Computed values

scheelite zirconium germanate, +1.6% biaxial strain in the (100) plane
functional: DD-RSH-CAM
computed band gap: 7.06 eV

RhLiSe2 (R-3m)
functional: DFT-HSE06
computed band gap: 1.52 eV

In2P2S2Te5Se (P1)
functional: DFT-HSE06
computed band gap: 1.43 eV

Sn2Pb3SeTe4 (R-3m), +1.6% biaxial strain in the (11-20) plane
functional: r2SCAN+rVV10+SOC
computed band gap: 0.00 eV